Computed values

[PBEsol ΔSCF on r²SCAN+rVV10 geometries] β-Si₃N₄ (0001) with surface densities of 6.0 nm⁻² for NH₂ and 6.0 nm⁻² for NH, surface N atom (bonded to 2 Si, and to Hf of the adsorbate; 1.5 Å below the adsorbate-free surface's top heavy atom) beside the adsorbed product of the step Hf-N-H* + BCl3 → Hf-N-BCl2* + HCl (earlier: HfCl4 binds at N-H and loses Cl as HCl, then NH3 replaces the grafted group's Cl with NH2, releasing HCl (three times)), coverage 0.67 × 10¹⁴ cm⁻² (remark: its lab check passed, but had no case like this; the product may have lower forms): nitrogen 1s ionisation energy referred to the adsorbate-free surface's vacuum level after calibration against a single measured line = 399.68 eV, N 1s binding energy shift relative to the substrate peak = -0.87 eV
[PBEsol ΔSCF on r²SCAN+rVV10 geometries] (0001)-oriented crystalline SiO₂ (α-quartz) with 9.7 geminal surface hydroxyls per nm², N atom (in a molecule with no bond to the surface; bonded to 2 H and 2 C; donating 2 H bonds to O) of intact adsorbed HNMe2, coverage 0.70 × 10¹⁴ cm⁻² (remark: its lab check passed, but had no case like this): nitrogen 1s ionisation energy referred to the adsorbate-free surface's vacuum level after calibration against a single measured line = 406.75 eV